Computed values

Compound  Space group  Case  Theory  Remark  Result
trigonal ZrNiZnAl  P-3m1  on the lattice of ZrNiAuAl  HSE06  -  calculated band-gap energy 0.00 eV
tetragonal Pd₂Au₂Zn  I4/mmm  -  r²SCAN-L  -  enthalpy of formation -0.30 eV atom⁻¹
SrOCl  C2/m  -  rVV10  without LO-TO splitting  highest-frequency Γ mode without LO–TO splitting 755 cm-1
wurtzite CdS  P6₃mc  -2.25% uniaxial strain along [1-100]  PBEsol  -  lowest zone-centre optic mode frequency (negative when imaginary) 40.55 cm-1
CaAgSiGe2  I4mm  -  LDA  -  D(E) averaged from about 0.2 eV below to about 0.2 eV above EF 0.262 states/eV per atom
KAg3ZrSe4  P-43m  +1.6% uniaxial strain along [110], other dimensions held  PBEsol  -  lowest zone-centre optic mode frequency (negative when imaginary) 42.41 cm-1
β-Sn  I41/amd  -1% biaxial strain in the (110) plane  PBEsol+D3(BJ)  -  D(E) averaged from about 0.2 eV below to about 0.2 eV above EF 0.436 states/eV per atom; Fermi velocity averaged over the Fermi surface 13.41 10⁵ m/s; unscreened plasma energy averaged over polarisation directions 9.423 eV; product of resistivity and electron mean free path, averaged over directions 8.127 10⁻¹⁶ Ω m²; strain energy 1.968 meV per atom; direction-averaged in-plane stress σip (positive for tension) -1.245 GPa
cubic Mg₂Si  Fm-3m  +1% biaxial strain in the (001) plane  PBEsol  -  strain energy 1.722 meV per atom; direction-averaged in-plane stress σip (positive for tension) 1.297 GPa
trigonal In₆PSb₅  P3m1  -  r²SCAN  -  enthalpy of formation -0.22 eV atom⁻¹
orthorhombic KCaBr₃  Cmcm  -  r²SCAN  -  volume 32.4 Å³ per atom
monoclinic Sc₂SnSe₂S₂  Cm  -  PET-OMat-S (machine-learned potential)  -  enthalpy of formation -1.39 eV atom⁻¹
cubic ErAu₅  F-43m  -  PBEsol  -  enthalpy of formation -0.45 eV atom⁻¹